Simulation summary

Task: estimate the HSE result for an In atom (bonded to 5 O at 2.04 to 2.34 Å; 2.9 Å from the defect's centre; 3.6 Å into the amorphous InGa3Zn2O8 from the interface) at C on O's site with added H (charge +7; 2.9 Å into the amorphous InGa3Zn2O8 from the interface) in a stack of non-crystalline HfO2 layer over a non-crystalline InGa3Zn2O8 underlayer (remark: one small model of the interface; includes a wider rearrangement of the stack; an unsure alignment; atoms move off their sites).
Answer: ground-state IAO charge of In 1.25 e